Computed values

Q: What does transition-state theory on HSE06-D3(BJ)//r2SCAN+rVV10 with a CCSD(T) cluster correction give for the etch step (*O)2SiF2 + H(g) → (*O)SiHF2 + *O• (H• breaking the Si-O back bond, from the Si side) on a-SiO₂ with 4.1 F atoms/nm² (at a site with one Si that starts bonded to F at 1.56, F at 1.58, O at 1.60 and O at 1.61 Å, whose 1.60 Å bond breaks, 1.45 nm² cell) (remark: this method missed its lab check on barriers; a lower path may exist; one patch of a glass that a learned potential made; one site of one small amorphous model; semilocal DFT tends to lower or remove radicals' barriers; the surface is metastable, as it has a lower form)?
A: The log10 of the reaction rate per free site in s⁻¹ from the gas phase at 1 Torr and 25 °C is -44.5, the log10 of the reaction rate per free site in s⁻¹ from the gas phase at 1 Torr and 250 °C is -23.1 and the log10 of the reaction rate per free site in s⁻¹ from the gas phase at 1 Torr and 600 °C is -11.7.

Q: What does r2SCAN+rVV10 give for HfCp2Me2 adsorbed on bare Co(0001) (coverage 1.19 per nm², intact) (remark: this method missed its lab check)?
A: The adsorption energy E_ads (negative = exothermic) is -1.33 eV.

Q: What does RPBE give for the Mo vacancy on Mo/Si-terminated A15 Mo3Si(211) (ideal cut, lowest-energy termination) (remark: the same calculation in r2SCAN missed its lab check on pure metals' adatoms; this ideal face wouldn't be stable in equilibrium)?
A: The migration barrier perpendicular to [011̄] is 1.81 eV and the sum of formation and migration energies for diffusion across [011̄], stoichiometric composition at 300 °C is 2.31 eV.

Q: What does r2SCAN give for an In atom (bonded to 6 O; 3.07 Å from the defect) at interstitial H (charge +1; as a hydroxyl; nearest metals In at 2.6 Å, Zn at 2.7 Å, In at 2.8 Å, Ga at 3.0 Å and In at 3.1 Å) in low-density a-InGaZnO₄ (ρ = 5.53 g/cm³) (remark: not checked against measurements; a learned potential made the glass; without the cell's charged background, about 0.2 eV higher per unit of positive charge; with the core hole its sign may differ)?
A: The initial-state ΔBE(In 1s) vs. the In mean in the defect-free film is 0.10 eV and the In 1s binding energy shift in the initial-state approximation, relative to the same atom without the defect is 0.30 eV.

Task: estimate the r2SCAN result for a Ga₂S₃ monolayer in the α-In₂Se₃ structural family (at -1% biaxial strain, in a form that is polar, but stacked as AbBaC, on the polar form's lattice) (remark: not checked against measurements).
Answer: energy difference ΔE with respect to the polar phase 6.19 meV per 5-atom cell

Task: estimate the r2SCAN+rVV10 result for hydroxyl-terminated monoclinic-phase HfO₂(1̄11) carrying 2.3 singly coordinated and 2.3 bridging OH groups per nm², after 3.1 OH groups per nm² were each replaced by one F (1.31 nm² cell).
Answer: shift of the vacuum level from the unmodified surface, relative to the potential deep in the slab 0.59 eV

Q: What does ωB97M-V/SMD//B3LYP-D4 give for the aqueous cleavage of the Si-N bond of Si(OSiH3)2(OH)-NHSiH3 (a cluster model of silicon oxynitride) by F⁻ (3 further explicit waters, etchant at 1 mol/L, associative path) (remark: this method missed its lab check; ωB97M-V's Si-N barriers are far below those from measured etch rates)?
A: The gas-phase electronic energy component of the Gibbs free energy of activation at 25 °C is -88.4 kJ mol⁻¹, the continuum solvation contribution to ΔG‡ at 25 °C is 78.3 kJ mol⁻¹, the ΔZPE term of the free-energy barrier ΔG‡ at 25 °C is 8.3 kJ mol⁻¹, the thermal enthalpy contribution to the Gibbs free energy of activation at 25 °C is -8.4 kJ mol⁻¹ and the −TΔ‡S (25 °C) is 76.1 kJ mol⁻¹.

Q: What does PBE0-D3(BJ) give for the gas-phase reaction Al(guan)3 → Al(guan)2 + guan (guan: N,N'-diisopropyl-2-dimethylamidoguanidinato)?
A: The shortest Al-N bond length to the leaving ligand in the reactant is 2.018 angstrom, the d_max(Al-N) to the leaving ligand in the reactant is 2.021 angstrom, the sum of Wiberg-Mayer bond orders to the leaving ligand is 0.88, the QTAIM charge of the leaving ligand in the reactant is -0.84 e and the ΔE_elec for dissociation into unrelaxed fragments is 530 kJ mol⁻¹.

Q: What does r2SCAN+rVV10 give for one N2 molecule in organosilica glass (SiCOH) with Si:CH3 = 3:1 (model composition Si₃₀C₁₀O₅₅H₃₀) (at one cell's bottleneck, centred 1.34 Å from the nearest atom of the undisturbed glass, closest contact N to H 2.47 Å, at the transition state) (remark: the glass is a bond-switching model)?
A: The highest harmonic normal-mode frequency of the gas species with the glass network fixed is 2490 cm⁻¹, the 2nd highest harmonic frequency of the guest (host atoms fixed) is 190 cm⁻¹, the 3rd highest harmonic frequency of the guest (host atoms fixed) is 170 cm⁻¹, the 4th highest harmonic vibrational wavenumber of the guest in the rigid glass is 120 cm⁻¹ and the 5th highest harmonic vibrational wavenumber of the guest in the rigid glass is 100 cm⁻¹.

Q: What does r2SCAN on r2SCAN+rVV10 geometries give for the reaction Si-CH3 + H2 → Si-H + CH4 of one molecule with one Si-CH3 bond in amorphous carbon-doped silicon oxide (SiCOH) with a methyl/Si molar ratio of unity (represented by Si₂₂C₂₂O₃₃H₆₆) (at one 1.84 Å bond picked as typical, with the attacked Si bonded to 3 O and 1 C, and the leaving C to 3 H and 1 Si at angles of 110°, 111° and 113° to the bond) (remark: barely checked against measurements; the glass is a bond-switching model; other bonds change too; probably about 0.2 eV too low, to judge by coupled cluster on molecules)?
A: The reaction barrier measured from the free molecule and the empty glass is 3.13 eV and the activation energy E_a from the lowest-energy pre-reaction state at the bond is 3.07 eV.

Task: estimate the r2SCAN result for Ge_Rh at the (111) CTB in cubic Rh (Fm3̄m).
Answer: Bader charge of Ge at the site nearest the fault plane 0.45 e, shortest interatomic distance from Ge at the site adjacent to the fault plane (closest site) 2.684 angstrom, Bader charge of Ge far from the fault 0.46 e, shortest interatomic distance to Ge at a site far from the fault 2.678 angstrom and V_rel (far from the fault) 0.3 Å^3

Task: estimate the ωB97M-V without VV10//ωB97X-D3(BJ) result for gaseous SiMe2F2 (name: difluorodimethylsilane).
Answer: permanent electric dipole moment 2.36 D